crystal	space group	case	theory	density of states N(E) averaged over approximately E$_{F}$ ± 0.4 eV [states/eV per atom]
Al (aluminium)	Fm-3m, #225	substitutional lead impurity (Pb$_\text{Al}$), 6.25% Pb-doped	r²SCAN	0.380
zirconium titanium nitride (ZrTiN$_{2}$)	R-3m, #166	substitutional tungsten impurity at the titanium site (W$_\text{Ti}$), site fraction 1/7	PBEsol	0.399
MoW3Te8	Pm	Br substituting for Te (site 7 of 8), 6.25% Br	r²SCAN+rVV10	0.247
LaRh3B2	P6/mmm	-	r²SCAN+SOC	0.421